DFT results

[DD-PBE0 on HSE06 geometries] wurtzite AlN (P63mc), Zn on Al's site next to Zn on Al's site, charge +1, spin 3/2, about Cs symmetry, nucleus: Al with 4 N at 1.88 to 1.89 Å, 3.73 Å from the atom with the most spin, mean of 2 alike (remark: rough, as it's sensitive to the k-mesh; the isotropic part lacks core polarization): ²⁷Al isotropic hyperfine coupling constant = -6.50 MHz, ²⁷Al dipolar hyperfine coupling b (A_∥ = a_iso + 2b) = 0.65 MHz